According to RPBE//rev-vdW-DF2, the reaction MoOCl4* + H* → MoOCl3* + HCl* on Mo(321) precovered with 10.8 H per nm² (1.11 nm² cell) (remark: it may split as it lands; close to its periodic image, so may depend on the cell's size; the path's real top is probably higher; only an estimate, as no saddle converged; further bonds break past the saddle) has an activation barrier from the separately adsorbed reactants of 0.95 eV. According to RPBE//rev-vdW-DF2, the elementary step cyclo[CCCH2CH2CCCH2CH]* + O* -> cyclo[CCCH2CH2CCCHCH]* + OH* on the Ir(100) surface has an activation barrier from the separately adsorbed reactants of 1.08 eV. At the optB88-vdW//rev-vdW-DF2 level, the reaction HF* + O* → OH* + F* on Rh(100) (remark: the same calculation in rev-vdW-DF2 missed its lab check; a lower minimum lies just before the saddle; the saddle is mainly another motion than the bond's breaking; the top lies below the separated reactants or products) shows an activation barrier from the separately adsorbed reactants of -0.06 eV. According to optB88-vdW//rev-vdW-DF2, the reaction Ru(C6H6)(chd)* + O* → Ru(chd)* + cyclo[CH(O)CHCHCHCHCH]* on Ru(10-11) (chd: 1,3-cyclohexadiene) (remark: the same calculation in rev-vdW-DF2 missed its lab check; only an estimate, as no saddle converged) has an activation barrier from the separately adsorbed reactants of 1.09 eV.